Simulation summary

When Mg6As3Bi (R-3m) is calculated with PET-OMat-S (machine-learned potential), the volume is 25.6 Å^3/atom.